Calculated properties

| Formula | Symmetry | System | Theory | Remark | Greatest distance moved by any host atom [Å] |
|---|---|---|---|---|---|
| SiGeO4 | P1, #1 | neutral O monovacancy (VO) (site 2 of 8), 24-atom cell | PBEsol | doubtful | 0.577 |
| WO3 | P4/mmm, #123 | neutral native W interstitial (W_i), under -1% of biaxial strain in the (001) plane, 32-atom cell | PBEsol | - | 0.576 |
| beta-PbO | Pbcm, #57 | neutral Cu interstitial (Cu_i), 32-atom cell | rVV10 | - | 0.299 |
| TlAlPAs | P3m1, #156 | neutral native Tl interstitial (Tl_i), 36-atom cell | PBEsol | - | 0.515 |
| In5P2As3 | Imm2, #44 | neutral native In interstitial (In_i), 30-atom cell | PBE | - | 0.347 |
| Zr3TiO8 | I-42m, #121 | neutral native Ti interstitial (Ti_i), 24-atom cell | PBEsol | - | 0.240 |
| In3Al2P5 | Cm, #8 | neutral O interstitial (O_i), 30-atom cell | PBE | - | 0.417 |
| rutile RuO2 | - | neutral N interstitial (N_i), 24-atom cell | PBEsol | - | 0.983 |